compound & system & method & remark & Mo 3d5/2 core-electron binding energy (CEBE) from E$_{F}$ on a scale anchored to one measured line [eV] & XPS chemical shift of Mo 3d5/2 from the substrate component [eV] \\
\hline
clean (110) surface of molybdenum & surface Mo atom (bonded to 10 Mo, and to F of the adsorbate; 0.1 Å above the adsorbate-free surface's top heavy atom) beside intact adsorbed HF, coverage 0.89 per nm² & RPBE ΔSCF on r2SCAN+rVV10 geometries & its lab check passed, but had no case like this; at best metastable, as a reacted form is lower & 227.80 & -0.10 \\